Calculated properties

formula	method	remark	mean Born effective charge (BEC) on hafnium atoms [e]	mean Born effective charge (BEC) on lutetium atoms [e]	mean Born effective charge (BEC) on oxygen atoms [e]	mean Born effective charge (BEC) on titanium atoms [e]	mean Born effective charge (BEC) on zirconium atoms [e]
amorphous Hf51Zr29Lu12Ti8 oxide	r2SCAN+rVV10	a learned potential made the glass	5.03	3.82	-2.51	4.57	5.07